DFT results

We ran LAK on r2SCAN geometries on an O atom (bonded to 1 In, 1 Ga and 1 Zn at 1.81 to 2.22 Å) in amorphous indium gallium zinc oxide with an atomic ratio of In:Ga:Zn = 1:1:2 (defect-free, quenched sample 1) (remark: such values missed their lab check; a learned potential made the glass) and found that its NQCC C_Q for ¹⁷O is 4.09 MHz.
When an O atom (bonded to 1 In and 2 Zn; 3.31 Å from the defect) at an O vacancy (charge 0; the missing O was bonded to 1 In, 2 Ga and 1 Zn; nearest metals Ga at 1.7 Å, Zn at 1.8 Å, In at 2.4 Å, Ga at 2.5 Å and Ga at 3.4 Å) in low-density non-crystalline InGaZnO$_4$ (mass density 5.53 g/cm³) is calculated with LAK on r2SCAN geometries (remark: such values missed their lab check; a learned potential made the glass), the NQCC C_Q for ¹⁷O is 4.44 MHz.